At the RPBE//rev-vdW-DF2 level, the reaction Ru(acac)3* → Ru(acac)2* + acac* on Al-terminated RuAl(100) precovered with 2.5 CH3 per nm² (1.61 nm² cell, acac: acetylacetonate) (remark: any barrier to entering the layer is left out; DFT didn't follow the whole path) shows an energy of the activated complex relative to the reactant in the gas phase of -0.41 eV. At the HISS level, the B vacancy in BN (F4̄3m) (net spin moment: 1 μB for charge -2, 0 μB for charge -3) (remark: such values missed their lab check) shows a vertical emission energy for radiative electron capture at charge state -2 of 2.05 eV, an E_abs for electron photoemission to the conduction band from q = -3 (vertical) of 3.38 eV, an E_em for hole capture at q = -3 (vertical, if radiative) of 3.27 eV and a vertical hole photoionization energy of the defect in charge state -2 of 4.60 eV. According to r2SCAN+rVV10, the etch step *CoF + *F → CoF2(g) (the Co is an adatom, and takes F from the terrace) on Co(0001) with 1.2 F per nm² on its terrace (0.84 nm² cell) (remark: not checked against measurements; the initial surface has a lower form; the product is barely a minimum) has a surface reaction energy before product desorption of 0.24 eV. According to rev-vdW-DF2, the band of the Hf-O stretch of O bonded to Hf and Zr (one mode per cell) at the reacting site before the step O-HfCl3* + H2O → O-HfCl2(OH)* + HCl (earlier: HfCl4 binds at O-H and loses Cl as HCl) on hydroxylated m-ZrO₂(1̄11) with 4.5 bridging OH/nm² (1.3 nm² supercell) (remark: such values missed their lab check in r2SCAN+rVV10) has a harmonic wavenumber of 720 cm-1. At the r2SCAN on HSE06 geometries level, a Li atom occupying an Al lattice site paired with a Ti atom occupying an Al lattice site in AlN (charge 0, spin 1/2, about Cs symmetry, nucleus: Al with 4 N at 1.87 to 1.90 Å, 1.89 Å from the atom with the most spin) shows an aluminum-27 nuclear quadrupole coupling eQV_zz/h of 4.23 MHz and a site spin magnetisation (Voronoi-cell integration) of -0.002 electrons. According to rev-vdW-DF2, TiCpCl3 adsorbed on Si-terminated C54-TiSi2(111) precovered with 3.3 (Cp) per nm² (1.82 nm² surface supercell) has a maximum Ti–C bond distance in the adsorbate of 2.38 angstrom, a C-C bond length of the adsorbed species of 1.42 angstrom and a maximum Ti–Cl bond distance in the adsorbate of 2.27 angstrom. According to optB86b-vdW, a bilayer of ZrSSe (Se-Zr-S from the bottom) on GaSe midway between AbbA BcA and AbbA CaB stacking (stacking order: bottom → top, anions: uppercase, in-plane lattices: strained to match) (remark: not checked against measurements; sensitive to the choice of valence shells) has an energy difference from the AbbA BcA-stacked bilayer of 20.78 meV per unit cell and an interlayer spacing d (between the facing atomic planes) of 3.235 angstrom. At the r2SCAN+rVV10 level, SiH2Cl2 adsorbed on zinc-blende ZnS(110), with one H2S for each top Zn, a third of them split into SH and H (coverage 0.82 per nm², intact) shows a surface distortion energy of 0.01 eV, an adsorbate preparation energy of 0.01 eV, a ΔE_int of the deformed adsorbate and slab of -0.44 eV, an E_ads,nl (nonlocal dispersion part of the adsorption energy) of -0.23 eV, a ΔZPE of adsorption of 0.02 eV and a highest harmonic wavenumber of the adsorbate of 2291 cm-1. According to r2SCAN meta-GGA, substitutional Al on an Hf site near the amorphous HfO₂/amorphous Al₂O₃ interface (d = 1.1 Å from interface 2 into a-HfO₂, local coordination 6 × O) (remark: one site in one model; shallow levels aren't counted; includes a wider rearrangement of the stack) has a stable charge state q at E_F = E_V (amorphous HfO₂) of 1 e and a defect charge state with the Fermi level at the conduction band edge of amorphous HfO₂ of -1 e. At the HSE06 hybrid DFT level, a Li atom occupying a Mg lattice site paired with a N atom occupying an O lattice site in MgO (charge +3, spin 1/2, about Cs symmetry, nucleus: Li with 3 O at 1.84 to 1.85 Å, 1 N at 1.86 Å and 3 Mg at 2.45 Å, part of the defect, 1.86 Å from the atom with the most spin) shows a ⁷Li A-tensor eigenvalue with the smallest absolute value of 21.8 MHz, an A(⁷Li) principal value (middle in magnitude) of 22.0 MHz and a ⁷Li principal hyperfine coupling constant of largest magnitude of 37.2 MHz. According to HSE06 hybrid DFT, Bi on Al's site in Al4Sb3As (P-43m) (an ordered alloy, with the pure elements as reservoirs) (remark: not checked against measurements) has a formation energy (E_F = E_g/2) of 1.92 eV, a favored charge state for the Fermi level at the gap center of 0.00 e, a formation energy (charge +2, Fermi level at VBM) of 1.21 eV, a formation energy (charge +1, Fermi level at VBM) of 1.34 eV and a formation energy (charge 0, Fermi level at VBM) of 1.92 eV. At the HSE06//r2SCAN+rVV10 level, a GaAs(110) slab with 6.7 HBr per nm² adsorbed on its originally bare surface (surface unit cell of 1.35 nm²) (remark: a rebuilt layer, which a real surface needn't reach; r2SCAN+rVV10 missed its lab check on level shifts) shows a shift of the vacuum level from the unmodified surface, relative to the potential deep in the slab of -0.39 eV. According to HISS, V_O+H near the interface of the Al-doped HfO₂/SiO₂ stack on Si(001) (0.5 Å into the amorphous SiO2 from interface 2, the first interface of SiO2 with HfO2) (remark: one site in one model; the passivant doesn't stay bonded at the defect; not checked against measurements) has an E_bind (isolated H atom reference, E_F = E_CBM(Si), > 0 if bound) of 2.59 eV. According to rev-vdW-DF2, a bilayer of SnSSe (S-Sn-Se from the bottom) in AbC BaC stacking (stacking notation starts at the bottom, capitals mark anions) (remark: not checked against measurements; sensitive to the choice of valence shells) has a stacking energy ΔE_stack relative to the AbC AcB registry of -10.86 meV per unit cell and an interlayer spacing d (between the facing atomic planes) of 2.874 angstrom. According to transition-state theory on HSE06-D3(BJ)//r2SCAN+rVV10, the etch step CH3F(g) → CH3 (on 1 O) + F (on 2 Sr), with the surface's Ti-O parted (CH3F breaking its C-F bond) on (001)-oriented tetragonal SrTiO₃ with a clean SrO-terminated surface (surface unit cell of 1.21 nm²) (remark: not checked against measurements) has a log10 of the rate of passing over the activation barrier in s⁻¹ per available site, gas reactant at 1 Torr, 25 °C of -27.1, a log10 of the rate of passing over the activation barrier in s⁻¹ per available site, gas reactant at 1 Torr, 250 °C of -14.5, a log10 of the rate of passing over the activation barrier in s⁻¹ per available site, gas reactant at 1 Torr, 600 °C of -7.5, a lg(k/s⁻¹) at 25 °C, reactant already adsorbed of -23.9, a lg(k/s⁻¹) at 250 °C, reactant already adsorbed of -8.4 and a lg(k/s⁻¹) at 600 °C, reactant already adsorbed of -0.1. At the LAK on r2SCAN geometries level, an O atom (bonded to 3 In and 1 Zn; 3.03 Å from the defect) at an O vacancy holding one H (charge +1; as H on metal; the missing O was bonded to 2 In and 2 Zn; nearest metals Zn at 1.9 Å, In at 2.2 Å, In at 2.4 Å, Zn at 2.7 Å and Zn at 3.6 Å) in a-InZnO (In:Zn = 1:5) (remark: such values missed their lab check; a learned potential made the glass) shows a ¹⁷O QCC (C_Q) of 2.19 MHz. At the HSE06 hybrid DFT level, S-substitutional Ta in freestanding ML 2H-WS₂ shows a largest stable q (signed) of 1 e and a most negative stable charge state of 0.00 e. According to PBEsol on r2SCAN geometries, vacancy-mediated migration of Pt in CoSi₂ (Fm3̄m) (Pt_Si + V_Si start, lowest-energy pair with Pt on the Co site, rich limits from the elemental phases or spontaneous vacancy formation, competing phases ignored) (remark: the same calculation in r2SCAN missed its lab check; a structure wasn't relaxed in its final electronic state; an upper bound; diffusion in real samples may be far faster) has a Q with thermal equilibrium vacancies (Co-rich limit) of 2.68 eV and a Q with thermal equilibrium vacancies (Si-rich limit) of 3.55 eV. According to PBE0-D3(BJ) on r2SCAN+rVV10 geometries, one Cl2 molecule in carbon-doped oxide (SiCOH) with one CH3 per Si (amorphous Si₂₂C₂₂O₃₃H₆₆ model) (one amorphous cell, at the diffusion path's bottleneck, nearest atom 1.09 Å from its center in the gas-free matrix, minimum penetrant–matrix distance Cl–H 2.66 Å) (remark: not checked against measurements; the glass is a bond-switching model; for the intact gas, which may also react with the glass; a lower path may be missing) has an overall permeation barrier along the optimal minimum-energy path (MEP) through the glass, referenced to the isolated gas species of 1.06 eV and an overall diffusion barrier along the optimal minimum-energy path (MEP) through the glass, referenced to the lowest-energy site of 1.35 eV. According to PBEsol on r2SCAN+rVV10 geometries, a shorted capacitor of polar (Pca21) Hf0.5Zr0.5O2 (001) between Si-ended CoSi2(001) electrodes (8 cation planes thick, ordered alloy, fluorite-type CoSi2 strained to fit the film, abrupt single-domain model, polarization counted from cubic fluorite, with 1/2 N added for each outermost cation at its top interface, polarized toward the top interface) (remark: not checked against measurements; the electrode is strained by up to 5.1%; includes any change in the interface's reconstruction) has an uncorrected N incorporation energy at the stoichiometric interface, referenced to N₂ at 0 K of -0.70 eV per N added. According to DFT (PBEsol), W diffusion along the coincidence interface of Rh(111) with Ta-terminated WC-type TaN(0001) (near-coincidence 16:13 cell, rotated through 13.9°, TaN layer under 1.5% and 1.5% in-plane strain) (remark: the same calculation in r2SCAN missed its lab check; an idealized interface; metastable, as the host can rebuild around the defect) has a Q = E_f + E_m along [1̄01] (E_f = 0 if no defect must form) of 4.06 eV, a Q = E_f + E_m along [12̄1] (E_f = 0 if no defect must form) of 4.06 eV, an activation energy difference relative to bulk diffusion, along the easiest direction of -0.38 eV and an activation energy in the easiest direction minus the bulk value, plus the segregation energy of -0.21 eV. At the r2SCAN meta-GGA level, an O atom (bonded to 2 In and 2 Zn; 3.00 Å from the defect) (the higher in shift of 2 such) at an O vacancy holding one H (charge +1; as H on metal; the missing O was bonded to 2 In and 2 Zn; nearest metals In at 1.9 Å, Zn at 2.0 Å, Zn at 2.2 Å, In at 3.0 Å and Ga at 3.0 Å) in amorphous InGaZnO_x (In/Ga/Zn molar ratio 1/1/4) (remark: not checked against measurements; a learned potential made the glass; without the cell's charged background, about 0.2 eV higher per unit of positive charge; with the core hole its sign may differ) shows an initial-state O 1s binding energy relative to the average for oxygen in the defect-free film of 0.01 eV and an O 1s BE shift (initial state only, same atom, defective minus pristine) of 0.23 eV. At the r2SCAN+rVV10 level, the band of the symmetric Si-C stretch of CH3 bonded to Si (one mode per cell) at the reacting site before the step Cl* + SiMe3* → SiMe3Cl (earlier: SiMe3Cl dissociates at its bond to Cl) on clean Ir(111) surface (1.0 nm² supercell) (remark: such values missed their lab check in r2SCAN+rVV10) shows a harmonic wavenumber of 618 cm-1 and a harmonic frequency of the deuterated isotopologue (D replacing H) of 554 cm-1. At the r2SCAN meta-GGA level, an O atom (bonded to 1 In and 2 Ga; 2.96 Å from the defect) at an O vacancy holding one H (charge +1; as H on metal; the missing O was bonded to 1 In and 2 Ga; nearest metals Ga at 1.9 Å, In at 2.3 Å, Ga at 2.8 Å, In at 3.5 Å and In at 3.6 Å) in a-InGaO (In:Ga = 1:1) (remark: not checked against measurements; a learned potential made the glass; without the cell's charged background, about 0.2 eV higher per unit of positive charge; with the core hole its sign may differ) shows an initial-state O 1s binding energy relative to the average for oxygen in the defect-free film of -0.52 eV and an O 1s BE shift (initial state only, same atom, defective minus pristine) of -0.04 eV. At the binary-encounter-Bethe (BEB) theory on G0W0 levels//ωB97X-D3(BJ) level, gaseous WF5(NH2) (name: amidopentafluorotungsten) (remark: not checked against measurements) shows a total electron ionization cross section at 100 eV of 12.4 Å², a total electron ionization cross section at 200 eV of 11.3 Å², a total electron ionization cross section at 500 eV of 7.39 Å² and a total electron ionization cross section at 1000 eV of 4.69 Å². According to HSE06 on r2SCAN geometries, a Zn atom (bonded to 3 O; to 4 O without the defect; 2.52 Å from the defect) at an O vacancy (charge +2; the missing O was bonded to 1 Ga and 3 Zn; nearest metals Zn at 2.1 Å, Zn at 2.3 Å, Zn at 2.5 Å, Ga at 3.1 Å and Zn at 3.3 Å) in a-GaZnO (Ga:Zn = 1:2) (remark: such values missed their lab check; a learned potential made the glass; includes a lasting rearrangement of the glass) has a ⁶⁷Zn NMR quadrupolar coupling parameter C_Q of 50.1 MHz. At the RPBE on r2SCAN geometries level, vacancy-mediated migration of Be in TaC (Fm3̄m) (substitutional on the C site, paired with V_C) (remark: not checked against measurements) shows an impurity–vacancy binding energy (positive if attractive) of 0.06 eV. According to RPBE//r2SCAN+rVV10, the reaction 1/2 Br2(g) → Br(surface) on initially bare W(110), after adsorbing 14.2 Br per nm² (0.85 nm² cell) (remark: r2SCAN+rVV10 missed its lab check; a rebuilt layer, which a real surface needn't reach) has a coverage-averaged reaction energy, 0 → this coverage of -0.96 eV and a ΔE_r averaged over the coverage interval starting at 10.6 nm⁻² and ending at this coverage of 0.11 eV. According to ωB97M-V//ωB97X-D3(BJ), the gas-phase dissociation CoH(cod)⁺ (rearranged) → CoH⁺ + cod (cod: 1,5-cyclooctadiene) (remark: not checked against measurements; a ground state's spin is unsure; spin-contaminated) has a ΔE_diss(0 K) of 3.21 eV. According to r2SCAN+rVV10, one NH3 molecule in amorphous SiO_x (x = 1.75) in a supercell of composition Si₄₀O₇₀ (at one cell's bottleneck, in a ring of 10 Si and 9 O atoms, centred 1.86 Å from the nearest atom of the undisturbed glass, closest contact H to O 2.09 Å, at the transition state) (remark: the glass is a bond-switching model; a lower path may be missing) has a maximum guest harmonic frequency in the frozen-host approximation of 3550 cm-1, a 2nd highest guest harmonic frequency in the frozen-host approximation of 3530 cm-1, a 3rd highest harmonic frequency of the guest (host atoms fixed) of 3420 cm-1, a harmonic vibrational frequency of the guest's 4th highest mode with the glass atoms frozen of 1640 cm-1, a harmonic vibrational frequency of the guest's 5th highest mode with the glass atoms frozen of 1630 cm-1 and a harmonic vibrational frequency of the guest's 6th highest mode with the glass atoms frozen of 1210 cm-1. According to RPBE + harmonic transition-state theory on rescaled r2SCAN geometries and vibrations, B migration by the interstitial mechanism in AuAl2 (Fm-3m) (at rest B takes a site of Au and pushes that atom out) (remark: not checked against measurements; the lowest interstitial has a host atom off its site, which may take a high barrier to reach; the barrier differs much at the rougher settings that chose the path; most of the impurity would be trapped at vacancies, so a measured diffusivity would be lower) has a log₁₀[D(100 °C)/(m² s⁻¹)] of -13.0, a log₁₀[D(400 °C)/(m² s⁻¹)] of -9.9, a log₁₀[D(800 °C)/(m² s⁻¹)] of -8.6, a diffusion activation energy Q (from the slope of the Arrhenius plot at 400 °C) of 0.50 eV and a log₁₀[D₀/(m² s⁻¹)] at 400 °C of -6.2. According to rev-vdW-DF2, the band of the symmetric Rh-C stretch of CH3 bonded to three Rh (one mode per cell) at the reacting site after the step InMe3 → InMe2* + Me* on clean Rh(111) surface (1.0 nm² supercell) (remark: such values missed their lab check in r2SCAN+rVV10; the product may have lower forms) has a harmonic wavenumber of 350 cm-1.